Calculated properties

Compound  Space group  System  Theory  Remark  Result
fluorinated monoclinic HfO₂(001) surface with 7.6 bridging F atoms per nm²  -  surface Hf atom (bonded to 4 O, 2 F and H; 1.1 Å below the adsorbate-free surface's top heavy atom) beside intact adsorbed SiH4, surface coverage 0.95 nm⁻²  HSE06 ΔSCF on r2SCAN+rVV10 geometries  its lab check passed, but had no case like this; one of several forms of this termination; the surface is metastable, as it has a lower form; less sure for a transition metal in a compound  ΔE_B(Hf 4f7/2) relative to the substrate line 0.14 eV
pristine Cu₂O(111)  -  C atom (in CH3O3S; bonded to 3 H and S) of reacted MeSO3H (split into CH3O3S (on Cu) and H (on O)), surface coverage 0.81 nm⁻²  r2SCAN ΔSCF on r2SCAN+rVV10 geometries  its lab check passed, but had no case like this; another termination may be more stable; the surface is metastable, as it has a lower form; includes a rearrangement of the slab; other products may be lower; less sure, as electrons probably drifted into a level that the hole pulls down  binding energy E_b of the carbon 1s level with respect to the vacuum level of the surface without adsorbates (calibrated to one measured line) 290.92 eV
HfZrO4  Pc  Al on Hf's site next to Ta on Hf's site, polar orthorhombic phase, Hf and Zr in alternate (001) planes, charge +1, spin 1/2, about C1 symmetry, nucleus: Hf with 7 O at 2.02 to 2.47 Å, 2.47 Å from the atom with the most spin  DD-PBE0 on HSE06 geometries  -  Voronoi atomic spin population ρ -0.006 electrons
indium zinc oxide (amorphous, 5 In per 1 Zn)  -  In atom (bonded to 6 O; 3.73 Å from the defect) at an O vacancy holding two H (charge 0; as two H on metals; the missing O was bonded to 3 In; nearest metals In at 1.8 Å, In at 2.3 Å, In at 2.4 Å, In at 3.1 Å and In at 3.3 Å)  r²SCAN  such values missed their lab check, which had only other elements; a learned potential made the glass  QCC C_Q for In-115 134 MHz; EFG asymmetry parameter η 0.76
Si₂H₆ on the bare (111) surface of bixbyite In₂O₃  -  non-dissociative adsorption, θ = 0.56 nm⁻²  r2SCAN+rVV10  at best metastable, as a reacted form is lower in r2SCAN+rVV10; some Bader basins are ill defined  Bader charge on the adsorbate (net, positive for electron loss) 0.03 e
heavily doped InGaZnO₄ (R3m) in which 1.4×10²¹ bromine atoms per cm³ replace 2.78% of the oxygen atoms  -  Ga–Zn layer-segregated crystal, periodically repeated neutral dopant, mirror-only (m) site next to 1 Ga and 3 Zn, fixed undoped r2SCAN cell, no spin–orbit coupling  TASK on r2SCAN geometries  the same calculation in HSE06 missed its lab check  theoretical band-gap change ΔE_g for jellium electron doping of the pure host to the same carrier concentration -0.034 eV; shift of the absorption edge to higher energy in the dopant-free host with the same number of extra electrons in jellium 1.243 eV; Drude effective mass of the pure host with as many conduction electrons on a homogeneous positive background 0.473 m_e; bare free-carrier plasmon energy of the impurity-free host with the same number of added electrons in jellium 1.99 eV
gallium zinc oxide (amorphous, 2 Ga per 1 Zn)  -  Ga atom (neighbours O at 1.81, 1.82, 1.84 and 1.86 Å; nearest metal Ga at 3.12 Å), defect-free quenched configuration #8  HSE06 ΔSCF on r2SCAN geometries  not checked against measurements; a learned potential made the glass  Ga 2p XPS binding energy shift vs. the mean over Ga atoms in the defect-free film 0.02 eV
a Si dangling bond (backed by three Si) near the interface of HfSiO4 on Si(001)  -  0.6 Å into the Si from interface 1, the upper (001) face of Si against HfSiO4, total charge -1, reaction: Si-H + H in a bond of the channel → bare Si + H2  r²SCAN  one path at one site in one model; the bonds that change differ from those named; the same calculation in HSE06 missed its lab check  activation energy of the forward reaction 0.82 eV; E_a,rev 0.84 eV; reaction energy (negative = exothermic) -0.02 eV
cubic scandia  Ia-3  substitutional Si impurity at the O site  r2SCAN with HSE06 band edges  an unsure finite-size correction; the host's gap may be too narrow; the carriers probably lie mostly on the host's atoms  (3+/4+) CTL above the VBM 3.53 eV; (3+/4+) CTL below the CBM 2.17 eV
hydroxylated MgO(111), with 13.1 bridging OH per nm², after adsorbing 8.7 HCl per nm²  -  0.92 nm² cell  RPBE//r2SCAN+rVV10  a rebuilt layer, which a real surface needn't reach  vacuum potential energy step change from the unmodified surface, relative to the deep-slab potential 3.99 eV
gaseous InCl2(OEt)  -  name: dichloro(ethoxo)indium  G0W0@ωB97X-D3(BJ)//ωB97X-D3(BJ)  not checked against measurements  binding energy of the occupied level numbered 2 from the HOMO, degenerate sets counted once 10.9 eV; binding energy of the occupied level numbered 3 from the HOMO, degenerate sets counted once 11.9 eV; binding energy of the occupied level numbered 4 from the HOMO, degenerate sets counted once 12.1 eV; binding energy of the occupied level numbered 5 from the HOMO, degenerate sets counted once 12.3 eV; binding energy of the occupied level numbered 6 from the HOMO, degenerate sets counted once 12.8 eV; binding energy of the occupied level numbered 7 from the HOMO, degenerate sets counted once 13.7 eV
non-crystalline Hf₂Si₂O₅N₂  -  reaction Hf-O + NH3 → Hf-NH2 + H-O of one molecule with one Hf-O bond, at one 2.24 Å bond chosen for a low-lying TS, where the attacked Hf has 6 O neighbors and the leaving O has 1 Si and 2 Hf, at 98° and 142° to the bond  r2SCAN+rVV10  a learned potential made the glass; other bonds change too; includes a lasting rearrangement of the glass  zero-point vibrational energy correction for the pre-reactive complex with respect to the separated molecule and glass 0.13 eV; ZPE correction to the TS energy (relative to the gas-phase molecule and the empty glass) 0.00 eV; ZPE(products) − ZPE(free reactant molecule) − ZPE(empty glass) 0.11 eV